When triclinic SbP$_{3}$O$_{4}$F$_{4}$ (space group P1, triclinic) (with the lattice vectors of SbAs$_{3}$O$_{4}$F$_{4}$) is calculated with rVV10, the mean distance to the closest neighbouring atom is 1.693 Å and the mean bond length between the P site and its 3 nearest neighbours is 1.664 Å.
When rhombohedral Nb$_{2}$WB$_{6}$ (space group R$\bar{3}$m, rhombohedral) is calculated with LDA, the average volume per atom is 8.7 Å³ per atom.